At the DD-PBE0 on HSE06 geometries level, S on O's site next to a vacancy of O in monoclinic HfO2 (space group P21/c) (charge -1, spin 1/2, on the O site with 3 Hf at a mean 2.08 Å and the O site with 3 Hf at a mean 2.08 Å, about C1 symmetry) (remark: this charge is never the stable one) shows a N↑ − N↓ summed over all Hf atoms of 0.68 electrons, a N↑ − N↓ summed over all O atoms of 0.29 electrons and a N↑ − N↓ summed over all S atoms of 0.04 electrons.
At the hybrid DFT (HSE06) level, the Sc_Hf–Sr_Hf center in hafnium zirconate (space group Pc, no. 7) (polar orthorhombic phase, Hf and Zr in alternate (001) planes, charge 0, spin 1/2, about C1 symmetry) (remark: a lower, rearranged state exists) shows a N↑ − N↓ summed over all Hf atoms of -0.02 electrons, a N↑ − N↓ summed over all O atoms of 1.00 electrons, a N↑ − N↓ summed over all Sc atoms of 0.00 electrons, a N↑ − N↓ summed over all Sr atoms of 0.02 electrons and a N↑ − N↓ summed over all Zr atoms of -0.01 electrons.